Simulation summary

Rh-Cu-Al compound Rh3CuAl4 [Pmmm, No. 47], neutral aluminum vacancy defect (next to 4 Cu and 4 Rh), supercell size: 32 atoms, reference: pure elements by DFT (LDA) (remark: doubtful: it includes the strain energy of another functional's geometry) -> defect formation enthalpy ΔH_f 2.50 eV
ordered NbWS3.5Te0.5 [P3m1, No. 156], neutral antisite sulfur on the tungsten sublattice (site 2 of 2), supercell size: 36 atoms, reference: pure elements by DFT (LDA) (remark: doubtful: it includes the strain energy of another functional's geometry) -> defect formation enthalpy ΔH_f 4.35 eV
cobalt nickel arsenide (CoNiAs) [P-62m, No. 189], neutral antisite nickel on the arsenic sublattice (next to 3 Co and 6 Ni), supercell size: 27 atoms, reference: pure elements by DFT-PBEsol -> defect formation enthalpy ΔH_f 2.45 eV
lutetium trifluoride [Pm-3m, No. 221], neutral interstitial lutetium, Lu-rich limit, 32-atom supercell by DFT-PBEsol -> defect formation enthalpy ΔH_f 4.10 eV
Al5 As3 Ga1 P3 [Pm, No. 6], neutral hydrogen at an interstitial site, supercell size: 24 atoms, reference: pure elements by DFT (r2SCAN) -> defect formation enthalpy ΔH_f 1.88 eV
Hf10In3Sb3 [P-62m], neutral O interstitial, 32-atom cell, from the pure elements by hybrid DFT (HSE06) (remark: doubtful: it includes the strain energy of another functional's geometry) -> defect formation enthalpy ΔH_f -4.77 eV
hafnium titanium tantalum nitride (Hf3Ti4TaN8) [R-3m, No. 166], neutral antisite titanium on the hafnium sublattice, supercell size: 32 atoms, reference: pure elements by vdW-DF2 (remark: doubtful: it includes the strain energy of another functional's geometry) -> defect formation enthalpy ΔH_f -0.61 eV
yttrium lutetium niobium oxide (YLuNb2O8) [P2, No. 3], neutral oxygen vacancy defect (site 4 of 4), supercell size: 24 atoms, reference: pure elements by WC (remark: doubtful: it includes the strain energy of another functional's geometry) -> defect formation enthalpy ΔH_f 6.57 eV
Pt-Cu-Al compound PtCuAl2 [Fm-3m, No. 225], neutral platinum vacancy defect, supercell size: 32 atoms, reference: pure elements by DFT-PBEsol -> defect formation enthalpy ΔH_f 2.82 eV
lanthanum tin oxide (La10Sn4O3) [I4/mmm, No. 139], neutral interstitial lanthanum, supercell size: 34 atoms, reference: pure elements by PET-OMat-S (machine-learned potential) -> defect formation enthalpy ΔH_f 0.49 eV
thallium palladium bromide (Tl2PdBr4) [P4/mmm, No. 123], neutral bromine vacancy defect, supercell size: 28 atoms, reference: pure elements by DFT (LDA) (remark: doubtful: it includes the strain energy of another functional's geometry) -> defect formation enthalpy ΔH_f 2.73 eV
As1 B6 P3 Sb2 [Cm, No. 8], neutral antisite phosphorus on the boron sublattice (next to 4 P), supercell size: 36 atoms, reference: pure elements by DFT (r2SCAN) -> defect formation enthalpy ΔH_f 2.79 eV
Mn-Co compound MnCo7 [P4/mmm, No. 123], neutral cobalt vacancy defect (site 4 of 4), Co-rich limit, 32-atom supercell by DFT (r2SCAN) (remark: doubtful) -> defect formation enthalpy ΔH_f 1.61 eV
niobium tungsten molybdenum carbide (NbWMo2C2) [P21, No. 4], neutral hydrogen at an interstitial site, supercell size: 24 atoms, reference: pure elements by hybrid DFT (HSE06) (remark: doubtful: it includes the strain energy of another functional's geometry) -> defect formation enthalpy ΔH_f 0.12 eV
Mg-La-In compound MgLa3In12 [P4/mmm, No. 123], neutral indium vacancy defect (site 4 of 5), supercell size: 32 atoms, reference: pure elements by N12 (remark: doubtful: it includes the strain energy of another functional's geometry) -> defect formation enthalpy ΔH_f 1.83 eV
Sc2SnAs [R-3m], neutral Sc-on-Sn antisite, 28-atom cell, from the pure elements by r2SCAN+SOC -> defect formation enthalpy ΔH_f 2.14 eV
In3GaAl4N8 [Pm], neutral In interstitial, 32-atom cell, from the pure elements by DFT-PBEsol -> defect formation enthalpy ΔH_f 7.35 eV
YbBi2O4Cl [P4/mmm], neutral Yb vacancy, 32-atom cell, from the pure elements by DFT (r2SCAN) -> defect formation enthalpy ΔH_f 12.60 eV
ordered Ba0.75Ca0.25 [P4/mmm, No. 123], neutral neon at an interstitial site, Ca-rich limit, 32-atom supercell by PET-OMAD-S (machine-learned potential) -> defect formation enthalpy ΔH_f 1.02 eV
Ni2Cu3Al3 [P-62m], neutral C interstitial, 24-atom cell, from the pure elements by r2SCAN+rVV10 -> defect formation enthalpy ΔH_f 2.23 eV
TiMo3S6Se2 [Pmm2], neutral Mo vacancy (next to 6 S), 24-atom cell, from the pure elements by rVV10 (remark: doubtful: the cell, or its vacuum, may be too small for this result) -> defect formation enthalpy ΔH_f 3.98 eV
yttrium chromium manganese oxide (Y2CrMnO6) [P21/c, No. 14], neutral antisite chromium on the yttrium sublattice, supercell size: 40 atoms, reference: pure elements by DFT (r2SCAN) (remark: not the ground state) -> defect formation enthalpy ΔH_f 5.35 eV
cadmium tin selenide (CdSn3Se4) [R-3m, No. 166], neutral antisite tin on the selenium sublattice (next to 6 Sn), supercell size: 32 atoms, reference: pure elements by hybrid DFT (HSE06) (remark: doubtful: it includes the strain energy of another functional's geometry) -> defect formation enthalpy ΔH_f 2.18 eV
U-Cu compound UCu5 [F-43m, No. 216], neutral copper vacancy defect (16-fold site), U-rich limit, 24-atom supercell by DFT-PBEsol -> defect formation enthalpy ΔH_f 1.26 eV